| formula | symmetry | system | theory | result |
|---|---|---|---|---|
| monoclinic TiSi2O6 | #5 | +1.2% uniaxial strain along [010] | r2SCAN | longest center-to-vertex distance in the O coordination polyhedron 1.810 angstrom |
| orthorhombic BiInO3 | #33 | -1.6% uniaxial strain along [010] | r2SCAN | longest center-to-vertex distance in the O coordination polyhedron 2.526 angstrom; mean ε_trans 0.541 % |